First-principles data

crystal & space group & theory & result \\
\hline
PdAg$_{2}$Zn$_{6}$ & P-62m & r²SCAN & mean Bader charge (Pd) -0.65 e; mean Bader charge (Ag) -0.38 e; mean Bader charge (Zn) 0.24 e \\
Sr$_{2}$Ag$_{6}$Sn & P-3m1 & r²SCAN & permittivity at 633 nm (ε1) -12; permittivity at 633 nm (ε2) 16 \\
Ti$_{4}$IrSb$_{2}$ & I4/mcm & r²SCAN & nearest neighbours (Ir–Ir) 2.54 Å; nearest neighbours (Ti–Ir) 2.64 Å; nearest neighbours (Ti–Sb) 2.83 Å \\
Ti$_{5}$Mn$_{4}$Rh & P4/mmm & r²SCAN & density 6.79 g/cm³ \\